{"formula": "IrSi", "sg": "Pnma", "case": "Pd on Ir's site", "xc": "optB86b-vdW on r²SCAN geometries", "remark": "not checked against measurements", "defect formation energy of dissolved Pd, chemical potentials fixed by bulk Pd and bulk Ir [eV]": -0.14}
{"formula": "atomic N adsorbed on Ru(0001) precovered with 0.6 cymene per nm²", "case": "1.59 nm² cell, cymene: p-cymene", "xc": "rev-vdW-DF2", "closest N(ads)–Ru(surf) contact [Å]": 1.91}
{"formula": "titanium(III) nitride (TiN)", "sg": "Fm-3m", "case": "cleavage through a sheet of Cu on Ti sites in the (100) plane, 1 Cu per 4 primitive 2D cells (2.79 nm⁻²), neutral cell, cleavage plane between layers 2.12 Å apart, both faces expose Ti and N", "xc": "r2SCAN", "rigid decohesion energy at an opening of 2.2 Å [J/m^2]": 3.168, "energy per unit area to pull the two halves far apart without relaxation [J/m^2]": 3.415}
{"formula": "(10-10) face of AlN with no preadsorbed species", "case": "etch step *Al + *NH2 + HBr(g) → *Al-Br + NH3(g) (HBr turning NH2 into NH3; once the site has reacted with 2 HBr), A_cell = 0.93 nm²", "xc": "r²SCAN+rVV10", "change in supercell dipole along the outward surface normal, from the pre-reaction surface to the post-reaction surface free of gaseous products [e Å]": 0.09}
{"formula": "the gas-phase oxidative addition Ir(CH2CHCH2)(CO)3 + N2H4 → Ir(CH2CHCH2)(NH2)2(CO)3", "xc": "PBE0-D3(BJ)//ωB97X-D3(BJ)", "remark": "the same calculation in ωB97M-V missed its lab check on transition metals' reaction enthalpies", "enthalpy change of the reaction at 298 K [kJ/mol]": -12.9}
{"formula": "HfZrO4", "sg": "Pc", "case": "W on Hf's site next to interstitial H, net spin 1 μB at charge -2 and 0 μB at charge -3, in a metastable form at charge -2", "xc": "HISS + one-dimensional multiphonon theory with HSE06 coupling", "remark": "such values missed their lab check badly, and real capture can be far faster", "electron-capture cross section of the -2 charge state at room temperature, direct multiphonon process [cm²]": 5.5e-18}
{"formula": "Si(111) surface with each topmost Si atom capped by one CH3", "case": "F atom (bonded to C of the surface) of reacted ClF3 (split into ClF (with no bond to the surface), CH3F (with CH3 from the slab, with no bond to the surface) and F (on Si)), 0.87 nm⁻² coverage", "xc": "r²SCAN+rVV10", "remark": "other products may be lower", "bond length between adsorbate F and surface C [Å]": 1.41, "height above the topmost non-hydrogen atom of the adsorbate-free surface [Å]": 3.7}
{"formula": "the reaction NiCp(NO)* → Ni(cyclo[CCHCHCHCH])(NO)* + H* on Al/Ni-terminated NiAl(110) precovered with 22.4 Ni per nm²", "case": "0.94 nm² cell", "xc": "RPBE//rev-vdW-DF2", "remark": "the surface itself rearranges; the layer rearranges into a higher form than its reference, and a lower one may exist; it binds differently on the clean surface", "E_TS(covered) − E_TS(clean), both relative to the gas phase [eV]": -3.37}